Calculated properties

| crystal | symmetry | system | functional | remark | result |
|---|---|---|---|---|---|
| tetragonal BaLaFeO4 | I4mm, #107 | - | HSE06 hybrid DFT | - | calculated band gap 3.47 eV |
| Er2Fe3Al | R-3m | - | r2SCAN meta-GGA | - | volume 16.9 Å³ per atom |
| tetragonal MoNi8 | I4/mmm, #139 | wavelength: 633, thickness: 10 | PBEsol, for the best-conducting or the mean polarisation | above a zero of ε1 at 0.61 eV that is too damped to count | energy of the lowest plasmon for the best-conducting or the mean polarisation 12.30 eV |
| cubic Ca3CdTe4 | P-43m, #215 | (310) face | r2SCAN meta-GGA | - | surface energy 0.45 J/m² |
| tetragonal La3Cr2N6 | I4/mmm, #139 | - | r2SCAN meta-GGA | - | resistivity times mean free path 23.0 10⁻¹⁶ Ω m²; resistivity times mean free path, along the best axis 15.4 10⁻¹⁶ Ω m²; spin polarisation of the current, negative for the minority spin 0.00 % |
| monoclinic Ca2Mn3O8 | C2/m, #12 | temperature: 300, mass of: Ca, mass: 160.0 | Boltzmann equation in r2SCAN, with Ca's mass set to 160 | without scattering by spins | mean lattice thermal conductivity at 300 K by the Boltzmann equation in r2SCAN, with one element's mass changed 10.77 W/(m K); lattice thermal conductivity in its best direction at 300 K by the Boltzmann equation in r2SCAN, with one element's mass changed 12.56 W/(m K); lattice thermal conductivity in its worst direction at 300 K by the Boltzmann equation in r2SCAN, with one element's mass changed 9.53 W/(m K); ratio of the best direction's lattice thermal conductivity to the worst's at 300 K by the Boltzmann equation in r2SCAN, with one element's mass changed 1.32; mean lattice thermal conductivity with one isotope of each element at 300 K by the Boltzmann equation in r2SCAN, with one element's mass changed 10.97 W/(m K); lattice thermal conductivity along a at 300 K by the Boltzmann equation in r2SCAN, with one element's mass changed 9.58 W/(m K) |
| Ba4Ag2O7 | P21/c | - | r2SCAN+U | - | bulk modulus 83 GPa |
| trigonal KAsTeO6 | P312, #149 | - | HSE06 hybrid DFT | - | calculated least direct gap 5.25 eV; density 4.25 g/cm³; energy above competing phases -74 meV/atom |